orthorhombic BaTiO₃ (space group Amm2, No. 38), antimony atom occupying a titanium lattice site (Sb_Ti), 1 in 6 | PBE (remark: doubtful: it includes the strain energy of another functional's geometry) | substitution energy E_sub 6.10 eV
monoclinic ordered Cd₀.₇₅Zn₀.₂₅S (space group Cm, No. 8) | r2SCAN | a-axis lattice constant 15.06 angstrom | unit-cell edge length b 4.059 angstrom | lattice parameter c 7.066 angstrom | volumetric mass density 4.612 g/cm^3 | average nearest-neighbor distance 2.441 angstrom | mean interatomic distance between zinc and its 4 nearest neighbouring atoms 2.381 angstrom
hexagonal MnTaSe₂Te₂ (space group P6̄m2, No. 187), lead atom occupying a manganese lattice site (Pb_Mn), 1 in 4 | rVV10 (remark: not the ground state; doubtful) | total spin magnetic moment of the cell 7.547 μ_B
trigonal MgCd₂O₃(112̄0) (space group P3m1, No. 156), 8.7 Å film | PBE | surface formation energy 0.74 J m-2
rhombohedral CoPtPd₄Ni₂ (space group R3m, No. 160) | r2SCAN | electronic DOS in a window of about ±0.4 eV centered on the Fermi energy 1.047 states/eV per atom | spin polarization near the Fermi level -46.79 % | max. atomic spin moment m_s 2.198 μ_B
Sc2InN3 (space group I4/mmm), (110) surface, 9.1 Å film | LDA | valence band maximum below the vacuum level 4.39 eV
trigonal ordered In₀.₅Ga₀.₅N(112̄0) (space group P3m1, No. 156), 6.7 Å film | r²SCAN+D4 | valence band maximum below the vacuum level 5.64 eV
tetragonal GeSc₂Te₄(1 0 0) (space group I4̄m2, No. 119), 5.9 Å film | PET-MAD-S 1.6 (machine-learned potential) | surface formation energy 0.19 J m-2
CsCl-type PdMn, platinum atom occupying a manganese lattice site (Pt_Mn), 1 in 16 | PET-OMat-S (machine-learned potential) | substitution energy E_sub -0.23 eV
tetragonal KLi₂PS₄ (space group I4̄2m, No. 121), neutral lithium on the phosphorus site (Li_P), 32-atom cell, from the pure elements | r²SCAN+D3(BJ) (remark: doubtful: it includes the strain energy of another functional's geometry) | E_form 2.98 eV
t-HfO₂(1 0 0), 3.6 Å film | r2SCAN | surface formation energy 1.09 J m-2
monoclinic ordered W₀.₅Mo₀.₅SSe (space group Cm, No. 8), 2D sheet, 1 layer | optB88-vdW | valence band maximum below the vacuum level 5.68 eV
rhombohedral Zr₃O (space group R3̄c, No. 167), carbon atom occupying an oxygen lattice site (C_O), 1 in 8 | PBEsol | electronic DOS in a window of about ±0.4 eV centered on the Fermi energy 0.653 states/eV per atom
trigonal InAl₂P₂As (space group P3m1, No. 156), lead atom occupying an indium lattice site (Pb_In), 1 in 4 | PBE (remark: doubtful: the moment doesn't fit the electron count, so bands are partly filled on this k-mesh) | total spin magnetic moment of the cell 0.570 μ_B | max. atomic spin moment m_s 0.064 μ_B
orthorhombic Ti₃Sn(0 0 1) (space group Cmcm, No. 63), 9.5 Å film | PBE | average nearest-neighbor distance 2.789 angstrom | extent of the slab's atomic coordinates along the surface normal 7.689 angstrom | shortest interatomic distance 2.754 angstrom
Ti₂GaSi, slab cut parallel to the (010) plane, about 10 Å thick (on the ordered crystal's own axes), with Cd for the outermost Ga | PBEsol | electronic DOS in a window of about ±0.2 eV centered on the Fermi energy 0.923 states/eV per atom | spin polarization near the Fermi level -3.54 % | max. atomic spin moment m_s 0.626 μ_B